Calculated properties

rhombohedral barium titanium oxide, Ba-site Ta by DD-RSH-CAM (remark: this charge state isn't settled) -> distance from the Ta atom to its nearest neighbour, O (charge +3) 1.89 Å, displacement of the Ta atom from the lattice site (charge +3) 1.01 Å, distance from the Ta atom to its nearest neighbour, O (charge +2) 1.88 Å, displacement of the Ta atom from the lattice site (charge +2) 0.99 Å